initially bare ZrN(100), after replacing 4.8 N per nm² by O, reaction N(surface) + 1/2 O2(g) → O(surface) + 1/2 N2(g), 0.84 nm² cell by r²SCAN+rVV10 (remark: not checked against measurements) → mean energy of reaction for building up this coverage from zero -1.78 eV
second intermediate for oxidative attack of aqueous H2O2 on the Cd-Te bond of the CdTe model cluster Cd(OH)(H2O)2-TeH, 3 further explicit waters, etchant at 1 mol/L, multistep oxidation; at this point: with the bond whole and no new group other than water on the metal after the oxidant has split by ωB97M-V/SMD//B3LYP-D4 → Wiberg index of the scissile Cd–Te bond to the leaving group 0.42, net atomic charge of the cadmium centre from intrinsic atomic orbitals 1.42 e, IAO partial charge of the leaving tellurium atom 0.62 e
4H-SiC(0001), with one OH on each top Si atom, ordered monolayer of the aminosilane C16H21NSi (O-H* + R-SiMe2(NMe2) → O-SiMe2R* + HNMe2, R = biphenyl-4-yl), 2.04 molecules per nm², 1 per cell by rev-vdW-DF2 (remark: not checked against measurements; on the hexagonally stacked one of this polytype's two terraces; the reference surface relaxed to a lower form) → average reaction energy per adsorbate (uncoated surface and gas as reference, negative = favourable) -0.69 eV, SAM formation energy per area vs the unfunctionalized surface and gas-phase precursor (favorable when negative) -1.4 eV/nm²
Ti2AlC in P63/mmc, Mg diffusing interstitially by DFT-r2SCAN → magnetic moment of Mg in the lowest-energy state 0 μ_B, ground-state relaxation volume 17.1 Å^3, minimum Mg-Al distance in the ground state 2.86 Å, minimum Mg-Ti distance in the ground state 2.91 Å
amorphous phase of In-Ga-Zn-O with 2:3:1 cation stoichiometry, Zn atom (neighbours O at 1.91, 1.95, 2.10, 2.11 and 2.45 Å; nearest metal Ga at 2.93 Å; 3.05 Å from the defect) at interstitial H (charge +1; as a hydroxyl; nearest metals Ga at 2.5 Å, In at 2.7 Å, In at 2.9 Å, Zn at 3.1 Å and Ga at 3.1 Å) by HSE06 ΔSCF on r²SCAN geometries (remark: not checked against measurements; a learned potential made the glass; without the cell's charged background, about 0.2 eV higher per unit of positive charge) → Zn 2p XPS binding energy shift vs. the mean over Zn atoms in the defect-free film -0.13 eV
hafnium nitride (HfN) in Fm-3m, vacancy-mediated Ge diffusion, occupying the N lattice site, associated with a missing N atom by optB86b-vdW on r²SCAN geometries (remark: not checked against measurements; activation energies built on it missed their lab check) → 3D migration barrier 3.62 eV, E_saddle,max (solute hops) − E_min (solute–vacancy pair) 3.62 eV
gas-phase insertion reaction of SiF2 with RuOF4 giving RuO(SiF3)F3 by ωB97X-D3(BJ) (remark: a species has a lower, rearranged form) → Ru Hirshfeld charge (product) 0.79 e, Si Hirshfeld charge (product) 0.53 e
aqueous-phase reaction of H2O with Ge(GeH3)(OH)2-GeH3 (Ge cluster model) that breaks the Ge-Ge bond, 4 additional explicit water molecules, pure water, associative mechanism by PBE0-D3(BJ)/SMD//B3LYP-D4 (remark: this method missed its lab check) → G(reactant complex) − G(separated reactants) at 25 °C 9.7 kJ/mol, ΔG for forming the first intermediate, an adduct, from the separate reactants at 25 °C 90.8 kJ/mol, ΔG of the second intermediate vs. separated reactants (bond broken, new group bound to the center, 25 °C) 127.1 kJ/mol, ΔG of the product complex vs. separated reactants (25 °C) 18.8 kJ/mol
C in Fd-3m, Ir on C's site, charge -1, no free-carrier scattering by r²SCAN + T-matrix and Boltzmann transport (remark: this method missed its lab check on dopants that give free carriers) → κ_L at 300 K with 1 × 10¹⁷ defects/cm³ 2300 W/m-K, lattice thermal conductivity κ_L (300 K, 1e18 defects/cm³) 2080 W/m-K, 300 K lattice thermal conductivity at a defect density of 1E19 cm-3 1250 W/m-K, lattice thermal conductivity at 300 K for a defect concentration of 1 × 10²⁰ cm⁻³ 344 W/m-K
perovskite BaTiO3 with 2 Bi for Ba and 2 Sc for Ti in 8 formula units, one quasi-random cell, stress-free, space group Cm, pseudocubic axes a ≤ b ≤ c by PBEsol on r²SCAN+rVV10 geometries (remark: not checked against measurements) → average Born effective charge of Bi along the a axis 4.60 e, mean Born effective charge Z*_bb of Bi 4.60 e, mean Born effective charge Z*_cc of Bi 3.65 e, average Born effective charge of Ba along the a axis 2.89 e, mean Born effective charge Z*_bb of Ba 2.89 e, mean Born effective charge Z*_cc of Ba 2.75 e
gas-phase abstraction Al(CH3CH(CH3)O)(CH3)2 + H → Al(CH3CH(CH2)O)(CH3)2 + H2 by CCSD(T)//ωB97X-D3(BJ) → molar reaction enthalpy Δ_rH at T = 298 K -4.9 kJ/mol
wurtzite ZnO with Ca on 8.33% of the cation sites, (0001) film at +2% biaxial strain, one quasi-random Zn44Ca4O48 cell, uniform polarization reversal through the layered hexagonal structure by HSE06 on r²SCAN+rVV10 geometries (remark: not checked against measurements) → polarization switching barrier 165.4 meV per formula unit